Simulation summary

Within HSE06+D3, monoclinic CuFO₃P (P2₁/c, no. 14) is found to have a maximum IR mode intensity calculated with HSE06 of 799 km/mol per formula unit, a summed intensity of all IR-active modes per unit volume with the HSE06 hybrid functional of 42.25 km/mol per Å³, a fraction of the total IR intensity in the strongest line (HSE06) of 24 % and a HSE06 maximum zone-center phonon frequency without the non-analytical term correction of 1271 cm^-1. tetragonal Bi₂NiO₆ (P4₂/mnm, no. 136) was studied in HSE, where its maximum IR mode intensity calculated with HSE06 equals 1992 km/mol per formula unit, its summed intensity of all IR-active modes per unit volume with the HSE06 hybrid functional equals 58.53 km/mol per Å³, its fraction of the total IR intensity in the strongest line (HSE06) equals 30 % and its HSE06 maximum zone-center phonon frequency without the non-analytical term correction equals 702 cm^-1.